Computed values

Sc5PtAu4 (P4/mmm), (101) surface, 6.6 Å film by HSE03 → density of states within about 0.2 eV of the Fermi level 0.554 states/eV per atom
Sc6PtTe2(10-10) surface (P-62m), slab thickness = 13.4 Å by hybrid DFT (HSE06) → density of states within about 0.2 eV of the Fermi level 0.767 states/eV per atom
NbNi4 (Imma) by r2SCAN+rVV10 → density of states within about 0.2 eV of the Fermi level 0.502 states/eV per atom
FePd5, thin film exposing the (010) face, ca. 11 Å thick, outermost palladium exchanged for nickel by DFT (PBEsol) (remark: doubtful) → density of states within about 0.2 eV of the Fermi level 0.941 states/eV per atom
Zr3Se, (110) film, about 8 Å thick, with Ti for the outermost Zr by DFT (PBEsol) → density of states within about 0.2 eV of the Fermi level 1.300 states/eV per atom, spin polarisation near the Fermi level 6.54 %, largest spin moment on one atom 0.513 μB
AgAuPdSn(110) surface (F-43m), slab thickness = 4.6 Å by HISS (remark: doubtful) → density of states within about 0.2 eV of the Fermi level 0.344 states/eV per atom
HfNbMnCo(110) surface (F-43m), slab thickness = 4.3 Å by TASK → density of states within about 0.2 eV of the Fermi level 0.797 states/eV per atom, spin polarisation near the Fermi level -59.42 %, largest spin moment on one atom 3.695 μB
Ta2Pd (P4/nmm) by hybrid DFT (HSE06) → density of states within about 0.2 eV of the Fermi level 0.682 states/eV per atom